DFT results

hybrid DFT (HSE06) run on cuprite cuprous oxide, point defect N_i (remark: a lower state may be missing; spin-orbit coupling matters here, and is left out; this method missed its lab check) finished: transition level above valence band (+1/0) = 0.98 eV, transition level below conduction band (+1/0) = 1.05 eV, transition level above valence band (0/-1) = 1.26 eV, transition level below conduction band (0/-1) = 0.77 eV
DFT (LDA) run on (Zn, Ta) co-doped SrTiO3 perovskite (1 Zn and 2 Ta on Ti sites per 4 f.u.), lowest arrangement found, stress-free, space group P-1, pseudocubic axes a ≤ b ≤ c, single domain at 0 K and fixed strain (remark: the same calculation in r2SCAN+rVV10 missed its lab check; functionals disagree on whether it's polar; omits the quantum motion that keeps real SrTiO3 non-polar) finished: permittivity between fields of ±1 MV/cm (along a) = 93.3, polarization induced by 1 MV/cm (along a) = 8.17 μC/cm², energy density stored at 1 MV/cm (along a) = 3.61 J/cm³
transition-state theory on rev-vdW-DF2//r²SCAN+rVV10 run on methylated amorphous SiO2 (a model of SiOCH), with 2.8 Si-CH3 and 1.4 OH per nm², triisobutylaluminium adsorbed, 1.45 nm² cell (remark: not checked against measurements; crowded by its periodic images; one patch of a glass that a learned potential made; the slab may have a lower form) finished: Arrhenius activation energy of molecular desorption (250 °C) = 1.05 eV, log10 of the rate constant of molecular desorption in s⁻¹ (150 °C) = 7.4, log10 of the rate constant of molecular desorption in s⁻¹ (250 °C) = 9.9, log10 of the rate constant of molecular desorption in s⁻¹ (350 °C) = 11.5, log10 of the rate constant of molecular desorption in s⁻¹ (450 °C) = 12.6
PBE0-D3(BJ)//ωB97X-D3(BJ) run on loss of one Ag atom from Ag(N2) to give N2 in the gas phase (remark: not checked against measurements) finished: bond dissociation energy at 0 K = 0.02 eV
DFT (r2SCAN) run on amorphous Ga-Zn oxide (Ga:Zn = 1:1), O atom (neighbours Ga at 1.82 Å (which has 3 O), Ga at 1.85 Å (4 O), Zn at 2.10 Å (4 O); 1.46 Å from the defect) at an O vacancy (charge +1; the missing O was bonded to 3 Ga; nearest metals Ga at 1.8 Å, Ga at 2.0 Å, Ga at 2.1 Å, Zn at 3.3 Å and Zn at 3.6 Å) (remark: a learned potential made the glass; this form is never the stable one in HSE06) finished: net s spin on the atom (in its PAW sphere) = 0.006 electrons, net p spin on the atom (in its PAW sphere) = 0.088 electrons
transition-state theory on optB88-vdW//r²SCAN+rVV10 run on Si(100)-(2×1), with one H on each dimer atom, reaction [C4H9O3P]H* + Hf(NMe2)4 → [C4H9O3P]Hf(NMe2)3* + HNMe2 (Hf(NMe2)4 = tetrakis(dimethylamido)hafnium) at a full inhibitor layer of butylphosphonic acid (bound by BuPO3H2 + H* → PC4H10O3* + H2; 5.1 per nm²), 1.18 nm² cell, gas at 10 Pa (remark: not checked against measurements; from a constrained structure, not a true saddle; the final products' energy is unknown; with estimated vibrations) finished: log10 of the net rate per site in s⁻¹, ignoring competing reactions (150 °C) = -47.3, log10 of the net rate per site in s⁻¹, ignoring competing reactions (250 °C) = -39.3, log10 of the net rate per site in s⁻¹, ignoring competing reactions (350 °C) = -33.8
ωB97X-D3(BJ) run on the gas-phase reaction RuO4 + Si(OOH)(OSiH3)3 → RuO3(OOSi(OSiH3)3)(OH), second reactant: a molecular model of a hydroperoxide; surface modeled: silica (remark: a species has a lower, rearranged form) finished: Hirshfeld charge on the Ru in the product = 1.03 e
DFT (r2SCAN) run on amorphous oxide with a metal composition of In:Ga:Zn = 4:1:1, In atom (bonded to 6 O at 2.15 to 2.31 Å), quenched, defect-free, sample ID 1 (remark: such values missed their lab check, which had only other elements; a learned potential made the glass) finished: quadrupole coupling C_Q of ¹¹⁵In = -164 MHz, field-gradient asymmetry η = 0.72
DFT (PBEsol) run on wurtzite AlN containing 8.33 at.% boron relative to total cations, (0001) film, -1% biaxial strain, one Al44B4N48 SQS, single-domain (remark: not checked against measurements) finished: elastic constant C11 = 414 GPa, elastic constant C12 = 155 GPa, elastic constant C13 = 113 GPa, elastic constant C33 = 395 GPa, elastic constant C44 = 113 GPa
HSE06 on r²SCAN geometries run on amorphous oxide with a metal composition of In:Ga:Zn = 3:1:1, O atom (bonded to 3 In; 2.73 Å from the defect) at an O vacancy holding one H (charge -1; as H on metal; the missing O was bonded to 2 In and 2 Zn; nearest metals Ga at 1.6 Å, In at 1.6 Å, Zn at 2.1 Å, Ga at 3.2 Å and Zn at 3.4 Å) (remark: such values missed their lab check; a learned potential made the glass; it may ionize in a larger cell; metals trap two of the electrons, and in HSE06 such forms are almost never as stable as charge +1) finished: quadrupole coupling C_Q of ¹⁷O = 6.32 MHz
DFT (PBEsol) run on Al0.67Sc0.33N, layered hexagonal, buckling suppressed by constraint, Ga dopant on 8.33% of cation sites, εxx = εyy = +3% referred to the wurtzite phase's (0001) plane, one SQS realization, Al28Sc16Ga4N48 (remark: not checked against measurements) finished: energy relative to the wurtzite film = 53.3 meV per formula unit
scalar-relativistic MP2 run on an isolated pair of neutral Cu and Tc atoms, lowest electronic state found, head-on collision, by centre-of-mass energy (remark: not checked against measurements) finished: distance of closest approach (at 1 eV) = 1.855 Å, distance of closest approach (at 3 eV) = 1.735 Å, distance of closest approach (at 1000 eV) = 0.606 Å, distance of closest approach (at 3000 eV) = 0.4312 Å